Computed values

HfN on InGaAs2(110) was studied in r²SCAN with HSE06 band edges (remark: this method failed a lab check: a barrier's change between two contacts on one III–V crystal; this method failed a lab check: a barrier's change between two nitrides or other such compounds on Si or Ge), where its electron barrier height equals -0.0407 eV and its hole barrier height equals 0.560 eV.